DFT results

MoS$_{2}$Se$_{2}$W, sheet by revPBE (remark: doubtful) => IP 5.19 eV
Br$_{4}$CdPb, sheet, biaxially strained in plane by +1% by DFT-PBE => IP 6.83 eV
GaSe, sheet, in the GaTe lattice by DFT (LDA) => IP 5.60 eV
Cl$_{2}$Co, sheet by PBE+U => IP 7.42 eV